Crystal  Space group  System  Theory  Result
CuPd2Sn  P3m1, no. 156  -  DFT (PBE)  DOS within ~0.2 eV of E_F 0.472 states/eV per atom; average Fermi velocity 5.458 10⁵ m/s
Ga2NP  P3m1  -3% biaxial strain in the (0001) plane  PBE+D4  DOS within ~0.2 eV of E_F 0.093 states/eV per atom; total energy per atom referenced to zero strain 21.42 meV atom⁻¹; average of the two in-plane principal stresses (tension taken as positive) -7.637 GPa
Ge2NaZn2  I4/mmm, no. 139  pressure: 0.5 GPa  DFT (PBE)  DOS within ~0.2 eV of E_F 0.204 states/eV per atom
Te2Zr  -  2D form  revPBE  DOS within ~0.2 eV of E_F 0.334 states/eV per atom
LiO3W  R-3c, no. 167  lattice fixed to that of LiOsO3  r2SCAN+D3(BJ)  DOS within ~0.2 eV of E_F 0.300 states/eV per atom
Fe6PtCo  P4/mmm  +3% biaxial strain in the (110) plane  DFT-LDA  DOS within ~0.2 eV of E_F 0.875 states/eV per atom; spin polarization P close to the Fermi level -32.21 %; maximum atom-resolved spin moment 2.613 μ_B
IrSn2  Fm-3m  -  DFT-LDA  DOS within ~0.2 eV of E_F 0.428 states/eV per atom; average Fermi velocity 7.688 10⁵ m/s
hcp Li  -  -  DFT (PBEsol)  DOS within ~0.2 eV of E_F 0.489 states/eV per atom; average Fermi velocity 7.879 10⁵ m/s
Mg7Mn  Fm-3m, no. 225  lattice fixed to that of Mg7Ti  DFT (PBE)  DOS within ~0.2 eV of E_F 0.685 states/eV per atom; spin polarization P close to the Fermi level -37.39 %; maximum atom-resolved spin moment 3.779 μ_B
Ni4P4SrZr  C2/m, no. 12  -1.5% (100) biaxial strain, out-of-plane dimension fixed  optB86b-vdW  DOS within ~0.2 eV of E_F 0.312 states/eV per atom
Ag3CdNiSe4  P-43m, no. 215  -  r2SCAN+rVV10  DOS within ~0.2 eV of E_F 0.574 states/eV per atom; spin polarization P close to the Fermi level 20.12 %; maximum atom-resolved spin moment 0.980 μ_B
Ba2O6RuTa  P4/mmm, no. 123  -  DFT (PBE)  DOS within ~0.2 eV of E_F 0.290 states/eV per atom; spin polarization P close to the Fermi level -37.58 %; maximum atom-resolved spin moment 0.766 μ_B